* CoNi4 (R-3m), under uniaxial strain of +2.4% in the [0001] direction, other dimensions fixed: DFT-PBEsol theoretical band-gap energy 0.0 eV
* Ca2MgCo2 (Immm): PBEsol+DMFT theoretical band-gap energy 0.0 eV
* C5H4Br2OS2 (C2/c), pressure: 4 GPa: evGW0@r2SCAN theoretical band-gap energy 4.0 eV
* La2Y3PdPt (P-1), ε_biax = +0.75% in the (001) plane: DFT-PBEsol theoretical band-gap energy 0.0 eV